DFT results

Mo2Co5Ru [Amm2] by SevenNet-l3i5 (machine-learned potential) => lowest optical phonon frequency at Γ (imaginary shown as negative) 76.42 1/cm
Y3InTe6 (yttrium indium telluride) [R3m, rhombohedral] by r²SCAN+D3(BJ) => CBM effective mass 0.41 m0
CaLi4P2 [R-3m] by GGA-PBEsol => cell volume per atom 16.2 Å³ per atom
ordered Sn0.8Si0.2C [R3m, rhombohedral] by r²SCAN+rVV10 => cell volume per atom 16.3 Å³ per atom